Computed values

Calculations on the reaction O-Si(OEt)3* + H2O → O-Si(OH)(OEt)2* + EtOH (co-reactant's ligand exchange; following O-H* + Si(OEt)4 → O-Si(OEt)3* + EtOH; the grafted Si is bonded to one O of the surface) on α-cristobalite SiO2(101) with 4.9 single silanols per nm² (1.63 nm² cell) with transition-state theory on ωB97M-V//r2SCAN+rVV10 (remark: r2SCAN+rVV10 missed its lab check on barriers; a higher saddle may lie on the way) yield a log10 of the rate constant of crossing the barrier in s⁻¹ (from the adsorbed state, 300 °C) of -0.2 and a log10 of the rate constant of crossing the barrier in s⁻¹ (from the adsorbed state, 400 °C) of 1.5.
With r2SCAN, we obtain for amorphous ZrB$_2$ with one added Re atom (relaxed from the largest voids, mean over sites) (remark: this method missed its lab check; a learned potential made the glass; single hops understate the barrier to diffusion) a barrier of the easiest single hop of 3.02 eV and a solution energy at the easiest hop's saddle (against bulk Re) of 3.04 eV.
Calculations on the Lu-Au-In compound Lu$_2$Au$_2$In (P4/mbm, #127) with RPBE + Boltzmann transport (remark: the same calculation in r2SCAN missed its lab check; the phonons aren't converged; the lattice has imaginary phonons at 295 K in one or more functionals) yield an electron mean free path at 295 K, as ρλ over the phonon-limited resistivity (along a) of 4.36 nm, an electron mean free path at 295 K, as ρλ over the phonon-limited resistivity (along c) of 3.98 nm, a current-weighted electron mean free path at 295 K (along a) of 5.15 nm and a current-weighted electron mean free path at 295 K (along c) of 4.35 nm.
With r2SCAN, we obtain for vacancy-mediated beryllium diffusion in niobium carbide NbC (Fm$\bar{3}$m, #225) (on C's site, paired with a vacancy of C) (remark: not checked against measurements) a solute-vacancy binding energy (positive if they attract) of -0.07 eV.
Calculations on the Mo(110)/w-Al$_{0.67}$Sc$_{0.33}$N(0001)/Mo(110) capacitor in short circuit (8 cation planes thick, ordered alloy with zigzag chains of the rarer cation, bcc Mo strained to fit the film, abrupt single-domain model, with Pt in place of the metal of the electrode's first plane at its top interface, polarized toward the top interface, at the interface that the polarization points away from) with r2SCAN+rVV10 (remark: not checked against measurements; an electrode reconstructed) yield an areal density of contacts from the film's Sc to the electrode's Mo of 14.5 per nm², a shortest length of contacts from the film's Sc to the electrode's Mo of 2.75 Å and a mean length of contacts from the film's Sc to the electrode's Mo of 3.24 Å.
With optB88-vdW//rev-vdW-DF2, we obtain for CH$_2$CHCHC adsorbed on the Rh(100) surface (remark: the same calculation in rev-vdW-DF2 missed its lab check) a formation energy (against CH4(g) and H2(g)) of 3.20 eV.
Calculations on Ge on La's site next to Ge on La's site in hexagonal La2O3 (P-3m1) (in its lowest form at each charge) with DD-r2SCAN (remark: not checked against measurements) yield a relaxation volume (charge 0) of -5.8 Å³, a slope of the formation energy with tensile biaxial strain in the (001) plane (charge 0) of 340 meV/%, a slope of the formation energy with tensile strain under uniaxial stress along [100] (charge 0, minimum over orientations) of 37 meV/% and a slope of the formation energy with tensile strain under uniaxial stress along [100] (charge 0, maximum over orientations) of 80 meV/%.
Calculations on gaseous Zn(dmp)2 (name: bis(3-dimethylaminopropyl)zinc) with binary-encounter-Bethe (BEB) theory on Hartree-Fock orbitals with an ωB97M-V threshold (remark: not checked against measurements) yield a total electron-impact ionization cross section at 8 eV of 0.114 Å², a total electron-impact ionization cross section at 10 eV of 0.798 Å², a total electron-impact ionization cross section at 12 eV of 1.75 Å², a total electron-impact ionization cross section at 15 eV of 4.55 Å², a total electron-impact ionization cross section at 20 eV of 11.3 Å² and a total electron-impact ionization cross section at 30 eV of 21.9 Å².
With LAK on r2SCAN geometries, we obtain for an O atom (bonded to 1 In and 3 Zn; 3.20 Å from the defect) at an O vacancy (charge 0; the missing O was bonded to 1 In and 3 Zn; nearest metals Zn at 1.6 Å, Zn at 2.1 Å, Zn at 2.3 Å, In at 2.6 Å and Zn at 3.3 Å) in amorphous indium zinc oxide with an atomic In:Zn ratio of 1:5 (remark: such values missed their lab check; a learned potential made the glass) a quadrupole coupling C_Q of ¹⁷O of 1.90 MHz.
Calculations on a palladium-for-zinc substitution (PdZn) in B4 ZnO (charge +1, spin 3/2, about C3v symmetry, nucleus: O with 3 Zn at 2.01 Å and 1 Pd at 2.06 Å, 2.06 Å from the atom with the most spin) with r2SCAN on HSE06 geometries (remark: in a test radical the isotropic part was over 25% off the all-electron value) yield an isotropic ¹⁷O hyperfine coupling a of -28.6 MHz and an axial ¹⁷O hyperfine coupling b (A∥ = a + 2b) of -10.9 MHz.
Calculations on the gas-phase ligand-exchange reaction SnH$_2$Cl$_2$ + SiH$_4$ → SnH$_3$Cl + SiH$_3$Cl with transition-state theory with Eckart tunneling on CCSD(T)//ωB97X-D3(BJ) (remark: not checked against measurements; its basis overbinds saddles with such heavy atoms, so the barrier is probably too low) yield a log10 of the rate constant in cm³ molecule⁻¹ s⁻¹ (100 °C, high-pressure limit) of -32.9, a log10 of the rate constant in cm³ molecule⁻¹ s⁻¹ (200 °C, high-pressure limit) of -28.7, a log10 of the rate constant in cm³ molecule⁻¹ s⁻¹ (300 °C, high-pressure limit) of -25.9 and a log10 of the rate constant in cm³ molecule⁻¹ s⁻¹ (400 °C, high-pressure limit) of -23.9.
Calculations on Ru(PF$_3$)$_5$(ads) → Ru(PF$_3$)$_4$(ads) + PF$_3$(ads) on O-covered Ru(0001), initial O coverage 5.0 atoms nm⁻² (1.59 nm² cell) with harmonic transition-state theory on r2SCAN+rVV10//rev-vdW-DF2 (remark: the same calculation in rev-vdW-DF2 missed its lab check on clean surfaces' barriers; the barrier may be too high, as the path starts above the reactants' lowest state; may be too fast, as any rise to the separated fragments isn't counted; further bonds break past the saddle) yield a log10 of the forward rate constant in s⁻¹ (200 °C) of -2.4, a log10 of the forward rate constant in s⁻¹ (300 °C) of 0.2, a log10 of the forward rate constant in s⁻¹ (400 °C) of 2.0 and a log10 of the reaction probability per collision from the gas (300 °C, if the layer doesn't block it) of -9.6.
With LAK on r2SCAN geometries, we obtain for an In atom (bonded to 4 O; 3.67 Å from the defect) at an O vacancy with one H 2.5 Å away (charge -1; as H on metal; the missing O was bonded to 4 In; the metals nearest to the vacant site are In at 1.6 Å, In at 1.9 Å, In at 2.4 Å, In at 2.6 Å and Zn at 3.6 Å) in amorphous indium zinc oxide with an atomic In:Zn ratio of 2:1 (remark: such values missed their lab check, which had only other elements; a learned potential made the glass; it may ionize in a larger cell; metals trap two of the electrons, and in HSE06 such forms are almost never as stable as charge +1) a quadrupole coupling C_Q of ¹¹⁵In of 350 MHz.
Calculations on polar orthorhombic (Pca21) HfO2 with Gd on 12.5% of the cation sites and compensating vacancies on 3.12% of the O sites ((111) film at -2% biaxial strain, one quasi-random Hf28Gd4O62 cell, uniform polarization reversal with the polar and spacer layers swapping roles) with HSE06 on r2SCAN+rVV10 geometries (remark: not checked against measurements; includes an atom's hop to another site) yield a switching barrier of 57.7 meV per formula unit.
Calculations on the reaction H2* → 2 H* on Al/Cu-terminated η2-CuAl(001) (axes b < c < a) with harmonic transition-state theory on optB88-vdW//rev-vdW-DF2 (remark: the same calculation in rev-vdW-DF2 missed its lab check on barriers) yield a log10 of the forward rate constant in s⁻¹ (200 °C) of 6.5, a log10 of the forward rate constant in s⁻¹ (300 °C) of 7.1, a log10 of the forward rate constant in s⁻¹ (400 °C) of 7.5, a log10 of the backward rate constant in s⁻¹ (300 °C, per site at unit coverages) of 5.4 and a log10 of the reaction probability per collision from the gas (300 °C) of -4.8.
Calculations on the reaction I(g) → I(surface) on initially clean Si(100)-p(2×2) with buckled dimers after adsorption of 1.7 I atoms per nm² (1.18 nm² cell) with r2SCAN+rVV10 (remark: this method missed its lab check on metals) yield a mean reaction energy (from zero up to this coverage) of -3.08 eV.
Calculations on an O atom (neighbours Ga at 1.87 Å (which has 3 O), Ga at 1.88 Å (4 O), In at 2.08 Å (4 O); 3.0 Å from the defect) at an O vacancy holding one H (charge 0; as H on metal; the missing O was bonded to 2 Ga and 1 Zn; nearest metals Ga at 1.5 Å, Zn at 2.0 Å, In at 3.0 Å, Zn at 3.2 Å and Zn at 3.3 Å) in amorphous In-Ga-Zn-O (In:Ga:Zn = 1:1:2) with LAK on r2SCAN geometries (remark: a learned potential made the glass; this form is never the stable one in HSE06) yield a net s spin on the atom (in its PAW sphere) of 0.009 electrons and a net p spin on the atom (in its PAW sphere) of 0.048 electrons.
With HSE06, we obtain for the vacancy-calcium pair (VO–CaHf) in monoclinic HfO$_2$ (in its lowest form at each charge) (remark: not checked against measurements) a lowest principal value of the elastic dipole (positive if it expands the crystal) (charge 0) of 5.9 eV, a middle principal value of the elastic dipole (positive if it expands the crystal) (charge 0) of 7.3 eV and a highest principal value of the elastic dipole (positive if it expands the crystal) (charge 0) of 8.0 eV.
Calculations on the magnesium-boron pair (MgSi–BSi) in 4H-SiC (4H polytype, charge +1, spin 1, on the quasi-cubic site of Si and the quasi-cubic site of Si, about C1 symmetry, nucleus: C with 4 Si at 1.88 to 1.90 Å, 2.93 Å from the atom with the most spin) with HSE06 yield an isotropic ¹³C hyperfine coupling a of 6.48 MHz, an axial ¹³C hyperfine coupling b (A∥ = a + 2b) of 3.09 MHz, a net spin on the atom (in its Voronoi cell) of 0.055 electrons, a net s spin on the atom (in its PAW sphere) of 0.003 electrons and a net p spin on the atom (in its PAW sphere) of 0.033 electrons.
With HISS, we obtain for F interstitial in amorphous In-Ga-O (In:Ga = 2:1) (mean over sites) (remark: a learned potential made the glass; not checked against measurements; a lower hop is often missed; one hop doesn't show how mobile it is) a lowest single-hop barrier (charge -1, F moves to another place) of 1.01 eV.
Calculations on the transition state of the gas-phase protolysis Ti(OH)3Cl + H2O → Ti(OH)4 + HCl (singlet path) with ωB97X-D3(BJ) yield a H-Cl distance (forming bond) of 1.52 Å and a H-Cl Mayer bond order (forming bond) of 0.56.
Calculations on a manganese-for-gallium substitution (MnGa) in beta-Ga$_2$O$_3$ (charge -1, spin 5/2, on the Ga site with 6 O at a mean 2.00 Å, about Cs symmetry, nucleus: Ga with 4 O at 1.84 Å, 3.49 Å from the atom with the most spin, mean of 2 alike) with HSE06 (remark: the isotropic part lacks core polarization) yield an isotropic ⁶⁹Ga hyperfine coupling a of 3.41 MHz and an axial ⁶⁹Ga hyperfine coupling b (A∥ = a + 2b) of 0.39 MHz.
Calculations on polar orthorhombic Hf$_{0.5}$Zr$_{0.5}$O$_2$ (space group Pca2_1) with 6.25% of the cations replaced by Sc and 3.12% of the anions replaced by H (stress-free, one quasi-random Hf15Zr15Sc2O62H2 cell, lowest unconstrained path found for polarization reversal in 32 formula units) with HSE06 on r2SCAN+rVV10 geometries (remark: not checked against measurements) yield a switching barrier of 58.9 meV per formula unit.
With r2SCAN+rVV10, we obtain for a 3-atom Mn cluster on bare TaC(100) (lowest form found, unreacted with the surface) (remark: this method missed its lab check; its magnetic state differs between methods) a binding energy per atom against isolated adatoms (positive if bound) of 0.59 eV, an energy to detach one atom as an isolated adatom of 0.88 eV and a binding energy per atom against free atoms (positive if bound) of 2.78 eV.
With HSE06-D3(BJ) on r2SCAN+rVV10 geometries, we obtain for 6-layer MoS$_2$ with AbA BcB CaC AbA BcB AbA stacking (sites lettered from the bottom, anions in capitals) (remark: not checked against measurements) an electrostatic potential step (vacuum above minus below) of -154.9 mV and an out-of-plane 2D polarization (positive upward) of -1.372 pC/m.
Calculations on Si/RuO$_2$(110) (single adatom, bare surface) with rev-vdW-DF2 (remark: the same calculation in r2SCAN+rVV10 missed its lab check on barriers) yield a hopping diffusion barrier in the easiest direction of 0.508 eV and a hopping diffusion barrier in the second easiest direction of 1.346 eV.
Calculations on Ti(CH$_3$)Cl$_3$ + CH$_3$ → Ti(CH$_2$)Cl$_3$ + CH$_4$ (abstraction, gas phase) with PBE0-D3(BJ)//ωB97X-D3(BJ) (remark: the same calculation in ωB97M-V missed its lab check on transition metals' reaction enthalpies) yield a reaction enthalpy at 298 K of -23.3 kJ/mol.
Calculations on a selenium-for-fluorine substitution (SeF) in rhombohedral AlF$_3$ with r2SCAN yield a unpaired electrons (charge +5) of 0.0, a unpaired electrons (charge +4) of 1, a unpaired electrons (charge +3) of 0.0, a unpaired electrons (charge +1) of 0.0, a unpaired electrons (charge 0) of 1 and a unpaired electrons (charge -1) of 0.0.
With ωB97M-V/SMD//B3LYP-D4, we obtain for the third transition state in the aqueous oxidation of the Si-H bond of SiH(GeH3)(OH)-H (a cluster model of SiGe) by peracetic acid (3 further explicit waters, etchant at 1 mol/L, multistep oxidation; at this point: H-O forms, Si-H breaks, O-O breaks and 3 H transfers) a Si-H Wiberg bond order (bond to the leaving group) of 0.59, an intrinsic atomic orbital charge on the central Si of 0.99 e and an intrinsic atomic orbital charge on the leaving H of -0.16 e.
With LDA, we obtain for Ba$_3$Hf$_2$O$_7$ in the Ruddlesden-Popper structure (stress-free, space group I4/mmm, the ideal Ruddlesden-Popper cell's axes a ≤ b) (remark: the same calculation in r2SCAN+rVV10 missed its lab check) a soft-mode share of the ionic permittivity along a of 0.51 and a soft-mode share of the ionic permittivity along b of 0.51.
Calculations on the reaction Ti-O + NH3 → Ti-NH2 + H-O of one molecule with one Ti-O bond in a-SrTiO$_3$ (mean over 3 typical bonds) with PBE0-D3(BJ) on r2SCAN+rVV10 geometries (remark: the same calculation in r2SCAN+rVV10 missed its lab check on reaction energies; a learned potential made the glass; the search is unsure in glasses with a metal; at some sites the attacked bond doesn't fully break) yield a reaction energy (from the free gas and the empty glass, negative if favourable) of 1.10 eV.
Calculations on a bilayer of GaSe-type Ga2SSe (S-Ga-Ga-Se from the bottom) on SnS2 sliding from AbC AccA to AbC BaaB stacking (sites lettered from the bottom, anions in capitals, strained to a common lattice) with rev-vdW-DF2 (remark: not checked against measurements; sensitive to the choice of valence shells) yield an interlayer binding energy (in AbC AccA stacking) of 16.08 meV/Å², a sliding barrier (out of AbC AccA stacking) of 16.26 meV per unit cell, a sliding barrier per area (out of AbC AccA stacking) of 1.383 meV/Å², a sliding barrier (out of AbC BaaB stacking) of 14.79 meV per unit cell and a peak interlayer shear stress (out of AbC AccA stacking) of 314 MPa.